barium magnesium copper antimonide Ba$_3$Mg$_2$Cu$_2$Sb$_4$ in #164 by vdW-DF3-opt2 → elastic stiffness constant C$_{33}$ 69.72 GPa, elastic stiffness constant C$_{44}$ 30.85 GPa, ν$_H$ 0.230, longitudinal wave velocity of the polycrystalline aggregate 3.920 km/s, polycrystalline shear wave velocity 2.322 km/s, Debye temperature from elastic constants 246.4 K
Ni-Pt-Ag compound NiPtAg$_{12}$ in #2 by r2SCAN+rVV10 (remark: doubtful: it includes the strain energy of another functional's geometry) → E$_f$ 0.05 eV/atom
K2Fe2AlGaH12 in C2 by PBEsol → theoretical band gap 1.42 eV
Mn-Al compound Mn$_2$Al in #139 by HSE06 → B$_0$ 212 GPa